Formula, Symmetry, System, Theory, Remark, ħω_max [meV]
boron nitride, F-43m, n-type carriers, PBEsol on HSE06 bands, The power factor isn't converged with the carriers' mesh of wavevectors, 161
LaPtGe2, Cmcm, -, DFT (r2SCAN), -, 29
Sc2PtAuGe2, P3m1, -, PBEsol + spin-orbit coupling, -, 33
Ni2SbTe2, P63/mmc, -, DFT (r2SCAN), -, 28
Sr2MgZn7, P-4m2, -, DFT (r2SCAN), -, 30
Sr3Ir4Sn4, I-43m, -, PBEsol + spin-orbit coupling, -, 30
Mg4Te3Se, P-4m2, n-type carriers, PBEsol on HSE06 bands + spin-orbit coupling, -, 38
Nb5Ni4P4, I4/m, -, DFT (r2SCAN), -, 54